First-principles data

Within r²SCAN+rVV10, the reaction O-H* + RuO4 → O-RuO3(OH)* at a full inhibitor layer of methanesulfonic acid (bound by MeSO3H + OH* → CH3SO3* + H2O; 3.4 per nm²) on amorphous SiO2 with 4.1 OH per nm² (1.45 nm² cell) (remark: one patch of a glass that a learned potential made; the slab has a lower form) is found to have a smaller reactive H-O separation at the transition state of 1.05 Å, a d_long(H-O) of the reacting pairs at the TS of 1.45 Å and a reacting Ru–O bond distance at the saddle point of 2.43 Å.